When Ta3C2O (C2/m) is calculated with DFT-r2SCAN, the E_form is -1.04 eV atom⁻¹.

When BeSnP2 (I-42d) is calculated with DFT-r2SCAN, the E_form is -0.29 eV atom⁻¹.

We ran DFT-r2SCAN on Ag4Ga (P21/m) and found that its E_form is 0.00 eV atom⁻¹.

When SbAs3Te6 (Cm) is calculated with HSEsol, the E_form is -0.03 eV atom⁻¹.

We ran r²SCAN+rVV10 on GaTi3O (Pm-3m) and found that its E_form is -1.37 eV atom⁻¹.

When VTaO4 (I41md) is calculated with r²SCAN+U, the E_form is -2.96 eV atom⁻¹.

We ran r²SCAN+rVV10 on defect chalcopyrite CdAl2Te4 (I-4) and found that its E_form is -0.55 eV atom⁻¹.

We ran DFT-r2SCAN on Cd3Li (P63/mmc) and found that its E_form is -0.19 eV atom⁻¹.

When InMg2CuS4 (Pmn21) is calculated with DFT-r2SCAN, the E_form is -1.13 eV atom⁻¹.

When Hf3GaN2 (P63/mmc) is calculated with DFT-r2SCAN, the E_form is -1.46 eV atom⁻¹.

We ran DFT-HSE06 on ZnO (F-43m) and found that its E_form is -1.53 eV atom⁻¹. When ZnO (zincite, P63mc) is measured, the formation enthalpy is -348.3 kJ/mol (298 K).

We ran rev-vdW-DF2 on CuBaSi (P213) and found that its E_form is -0.35 eV atom⁻¹.

When pyrite-type CdS2 (Pa-3) is calculated with DFT-r2SCAN, the E_form is -0.49 eV atom⁻¹.

We ran DFT-r2SCAN on θ-Al13Fe4 and found that its E_form is -0.22 eV atom⁻¹.

When GeTeSe (P21/m) is calculated with HSE06+D3, the E_form is -0.11 eV atom⁻¹.

When ZnTbRbTe3 (Cmcm) is calculated with r²SCAN+rVV10, the E_form is -1.28 eV atom⁻¹.